Computed values

SiH<sub>3</sub>Cl adsorbed on the α-quartz SiO<sub>2</sub> (0001) surface (9.7 geminal silanols nm⁻²), associative (non-dissociative) adsorption at 0.70 nm⁻² by r²SCAN+rVV10 → minimum nonbonded Si(ads)···O(surf) distance 3.16 Å, largest change in Si-Cl bond length on adsorption 0.011 Å, largest change in Si-H bond length on adsorption -0.001 Å